Calculated properties

With transition-state theory on rev-vdW-DF2//r2SCAN+rVV10 (no better than guessing on published processes), we obtain for the initial uptake of HfCl4 after the inhibitor acetylacetone (enol) (100 Pa; a layer with a one-molecule gap in each cell wherever it stays) on amorphous Si3N4 film surface (4.3 NH2/nm² and 4.3 NH/nm²) against amorphous SiO2 film surface (4.1 OH/nm²) (precursor partial pressure 10 Pa) (remark: this method missed its lab check on sticking probabilities; first steps on ideal surfaces, not a film's selectivity; one patch of a glass that a learned potential made; the slab has a lower form; this approach missed its lab check on selectivity; uptake on Si3N4 may be too high) a log10 of the uptake rate on Si3N4 over that on SiO2 (150 °C) of 0.1, a log10 of the uptake rate on Si3N4 over that on SiO2 (250 °C) of 0.4 and a log10 of the uptake rate on Si3N4 over that on SiO2 (350 °C) of 1.0.